ωB97M-V//r2SCAN+rVV10 with a CCSD(T) cluster correction predicts that the reaction OH* + AcOH → OAc* + H2O (AcOH = acetic acid) on a-SiO2 with an OH site density of 4.1 sites/nm² (A = 1.45 nm² per cell) (remark: r2SCAN+rVV10 missed its lab check on barriers; one patch of a glass that a learned potential made; the slab has a lower form) has an E_TS relative to the separated reactants of 0.18 eV.

r²SCAN predicts that a Zn atom (bonded to 4 O at 1.87 to 2.10 Å) in amorphous InGaZnO4 of low density (4.75 g/cm³) (defect-free, quenched sample 2) (remark: such values missed their lab check; a learned potential made the glass) has a C_Q(⁶⁷Zn) of 19.3 MHz and an asymmetry parameter of the nuclear quadrupole interaction of 0.88.

rev-vdW-DF2//r2SCAN+rVV10 predicts that HF(ads) on bare monoclinic-phase HfO2(001) (coverage 0.95 per nm², reacted: split into F (on Hf) and H (on O), 1 F-H bond opened) (remark: not checked against measurements; the surface is metastable, as it has a lower form) has an E_ads for reactive adsorption from the gas phase (negative if exothermic) of -2.82 eV.

RPBE//rev-vdW-DF2 gives the reaction Ru(Me-amd)2(CO)2(g) + 4 O2(g) → Ru(s) + 4 CO2(g) + 4 HCN(g) + 2 CO(g) + 7 H2(g) (Me-amd: N,N'-dimethylacetamidinate) (remark: this method missed its lab check, putting depositions too far uphill) a ΔE_elec of reaction of -7.82 eV, a reaction Gibbs energy at 200 °C with all gaseous species at partial pressures of 1 bar of -17.13 eV, a reaction Gibbs energy at 300 °C with all gaseous species at partial pressures of 1 bar of -18.71 eV and a reaction Gibbs energy at 400 °C with all gaseous species at partial pressures of 1 bar of -20.30 eV.